DFT results

Calculations on Fe replacing Ta in a sheet of TaWSe₄ (1 in every 6 substituted) with r2SCAN yield a net μ_spin per cell of 2.348 μB and a maximum atom-resolved spin moment of 1.266 μB.
Calculations on a neutral S vacancy (site 2 of 3) in Zr₂S₃Se (space group #156) (24-atom supercell) with PBE+D3(BJ) (remark: doubtful: the moment doesn't fit the electron count, so bands are partly filled on this k-mesh) yield a net μ_spin per cell of 1.75 μB and a maximum atom-resolved spin moment of 0.210 μB.
With PBEsol, we obtain for Ga substituting for Mg (site 2 of 2) in Mg2B2O5 (space group P-1) (12.5% Ga) a net μ_spin per cell of 0.917 μB and a maximum atom-resolved spin moment of 0.334 μB.
With PBEsol, we obtain for Hg replacing In (site 2 of 3) in ScIn₃O₆ (space group #146) (1 in every 12 substituted) a net μ_spin per cell of 0.999 μB and a maximum atom-resolved spin moment of 0.153 μB.
Calculations on neutral interstitial Co in double perovskite Ba₂CoWO₆ (30-atom supercell) with r2SCAN+rVV10 yield a net μ_spin per cell of 7.984 μB and a maximum atom-resolved spin moment of 2.585 μB.
Calculations on a neutral Ti vacancy in Ba₂ZrTiO₆ (space group #225) (40-atom supercell) with r2SCAN (remark: doubtful: the moment doesn't fit the electron count, so bands are partly filled on this k-mesh) yield a net μ_spin per cell of 3.333 μB and a maximum atom-resolved spin moment of 0.460 μB.
With PBEsol, we obtain for C replacing N (next to 1 Al and 3 Ga) in GaAlN₂ (space group #156) (1-in-18 doping, with -2% equibiaxial strain parallel to (0001)) (remark: doubtful: the moment doesn't fit the electron count, so bands are partly filled on this k-mesh) a net μ_spin per cell of 0.776 μB and a maximum atom-resolved spin moment of 0.171 μB.
Calculations on Mg replacing Mn in RbMnSb (space group #129) (biaxially strained by -1.5% in the ordered crystal's own (001) plane, 1 out of 8) with SCAN yield a net μ_spin per cell of 5 μB and a maximum atom-resolved spin moment of 4.147 μB.